{"compound": "gaseous ReO3Me", "system": "name: methyltrioxorhenium", "method": "binary-encounter-Bethe (BEB) theory on G0W0 levels//ωB97X-D3(BJ)", "remark": "not checked against measurements", "total electron-impact ionization cross section at 200 eV [Å²]": 9.99, "total electron-impact ionization cross section at 500 eV [Å²]": 6.19, "total electron-impact ionization cross section at 1000 eV [Å²]": 3.84}